Computed values

Calculations on neutral antisite hafnium on the barium sublattice (Hf(Ba)) in BaHfAs₂ (space group R-3m, No. 166) (28-atom simulation cell, with respect to the elemental phases) with r2SCAN yield a defect formation energy of 2.38 eV. With r²SCAN+SOC, we obtain for a neutral lanthanum vacancy (V(La)) (site 1 of 3) in La₅As₄Bi (space group R-3m, No. 166) (40-atom simulation cell, with respect to the elemental phases) (remark: doubtful: it includes the strain energy of another functional's geometry) a defect formation energy of 6.80 eV.